When silver in an interstitial position (Agᵢ) in monoclinic hafnia (space group P2₁/c) (lowest-energy configuration for each charge state) is calculated with DD-r2SCAN (remark: the supercell may bias an open shell's anisotropy; not checked against measurements), the lowest principal value of the force dipole tensor at defect charge q = +2, Fermi level at the top of the valence band (positive when it dilates the crystal) is 5.9 eV, the middle principal elastic dipole moment at charge +2, Fermi level at VBM (sign convention: positive expands the crystal) is 17.4 eV and the largest elastic dipole eigenvalue at charge +2, Fermi energy at the valence-band maximum (positive if the lattice expands) is 20.4 eV.

When an oxygen–hydrogen defect pair (O_N–Hᵢ) in aluminum nitride (lowest-energy configuration for each charge state) is calculated with DD-r2SCAN (remark: the pair may not be bound; not checked against measurements), the lowest principal value of the force dipole tensor at defect charge q = +2, Fermi level at the top of the valence band (positive when it dilates the crystal) is -0.7 eV, the middle principal elastic dipole moment at charge +2, Fermi level at VBM (sign convention: positive expands the crystal) is 0.6 eV and the largest elastic dipole eigenvalue at charge +2, Fermi energy at the valence-band maximum (positive if the lattice expands) is 17.7 eV.